compound, space group, case, functional, remark, theoretical bandgap [eV], experimental value
Mo5Zr, "Cmmm, orthorhombic", -, HSE06 hybrid DFT, -, 0.00, -
PAt3, "R-3, rhombohedral", -, DD-PBE0, -, 1.72, -
AlPt8, "I4/mmm, tetragonal", -3% uniaxial strain along [001], SCAN, -, 0.00, -
C4HAs5, "P2_1/c, monoclinic", -, HISS, -, 1.24, -
iron platinum, "Pm-3m, cubic", -, WC, not the ground state, 0.00, "FePt (P4/mmm): band gap 0 eV (metallic, no gap)"
ScO3, "Cmcm, orthorhombic", -, DFT (PBEsol), -, 0.00, -
ZnPt2Fe, "P4/mmm, tetragonal", -, SOGGA, -, 0.00, -
Al3P2As, "P3m1, trigonal", at 1 GPa, GW (G₀W₀@LDA), -, 1.83, -
SrCrS2, P4/nmm, on the lattice of BaCrS2, r2SCAN meta-GGA, -, 0.00, -
Y6IrS12, R-3, -, DFT (PBEsol), doubtful: two programs disagree under PBEsol, 0.00, -
AlGaS2Se, Cm, -, r2SCAN meta-GGA, -, 1.51, -
Ba3RhC3N3, P63/m, at 2 GPa, HSE06 hybrid DFT, -, 1.01, -
Pb3CdSe4, "I-42m, tetragonal", -, B3PW91, -, 1.79, -
Mo3Cr3Si2, "R-3, rhombohedral", +1% uniaxial strain along [1-100], DFT (PBEsol), -, 0.00, -
Sn2S3Te, "P3m1, trigonal", +1.5% uniaxial strain along [1-100], SCAN, -, 0.00, -
C6FI2N3O6, "C2, monoclinic", on the lattice of C6HI2N3O6, HISS+SOC, -, 2.86, -